Calculated properties

HSE06 hybrid DFT predicts that Cs4B6Sb11 [C2/m, monoclinic] has an energy of formation of -0.19 eV per atom. r2SCAN meta-GGA gives Ir3TaB4 [P63/m, hexagonal] a volume of 10.7 Å³ per atom. Boltzmann transport at a constant relaxation time (r2SCAN's bands fitted to HSE06's, with spin-orbit coupling) predicts that CsCdBr2Cl [P4/mmm] (temperature: 600, bands: hse06, doping: 21) has a peak power factor with electrons at 600 K for 10 fs of 5.4 μW/(cm K²), a peak power factor with electrons at 600 K for 10 fs along the best axis of 5.6 μW/(cm K²), a ratio of the best axis's peak power factor with electrons at 600 K to the worst axis's at that doping of 1.2, a Seebeck coefficient with 10²¹ holes per cm³ at 600 K from the bands alone of 124 μV/K, a conductivity mass with 10²¹ holes per cm³ at 600 K of 1.28 mₑ and a complexity factor with 10²¹ holes per cm³ at 600 K of 2.5. r2SCAN meta-GGA predicts that Tl2GaTiAs3O12 [P213, cubic] has a net moment of 0.00 μB per atom. r2SCAN meta-GGA predicts that Mg9Ag6Sb8 [F-43m] has a shear modulus of 17 GPa and a Young's modulus of 45 GPa. PBEsol, of the electrons alone, at long wavelengths gives SnHf7O16 [I-4m2, tetragonal] a refractive index of 2.278 and a birefringence of 0.072. r2SCAN+U gives VMgO3 [P-1, triclinic] a net moment of 0.00 μB per atom. r2SCAN meta-GGA predicts that AlNa2K3Ge2S8 [C2, monoclinic] has a lattice thermal conductivity in its best direction at 300 K by the Boltzmann equation in r2SCAN of 1.23 W/(m K).